{"compound": "β-tin telluride", "measured": "longitudinal speed of sound 3.23 km/s (298 K), transverse speed of sound 1750 m/s, or 1.75 km/s (ultrasonic pulse echo), Debye temperature 132 K (cubic)", "method": "GGA-PBEsol", "vL (polycrystal) [km s⁻¹]": 3.685, "vt (polycrystal) [km s⁻¹]": 2.186, "ΘD (elastic) [K]": 229.6}
{"compound": "CrW", "space_group": "Pm-3m, no. 221", "method": "GGA-PBEsol", "vL (polycrystal) [km s⁻¹]": 5.787, "vt (polycrystal) [km s⁻¹]": 3.072, "ΘD (elastic) [K]": 429.8}